compound  system  functional  mean in-plane Young's modulus of the sheet [N/m]
SnBiSbS4  two-dimensional crystal  PET-OMat-S (machine-learned potential)  66.88